formula; symmetry; case; functional; remark; result
SrAlGeN3; P21; partner: Ag(111); r²SCAN+rVV10; -; adhesion energy per unit area on Ag(111) calculated with r2SCAN+rVV10 0.91 J m-2
orthorhombic MoO3(100) covered by monoclinic HfTe3(10-1); -; -; r²SCAN+rVV10 with HSE06 band edges; this method failed a lab check: a barrier's change between two metals on one substrate; "φBn 0.269 eV; φBp 2.93 eV"